DFT results

tetragonal Ti3Ru5RhAl3 (P4mm), +3% uniaxial strain along [100]; PBE; lattice constant c: 17.98 Å; density: 8.041 g/cm³; mean distance to the nearest neighbour: 2.622 Å; shortest distance from Ti to its first shell of neighbours: 2.599 Å; longest distance from Ti to its first shell of neighbours: 3.150 Å; mean transverse strain: -0.763 %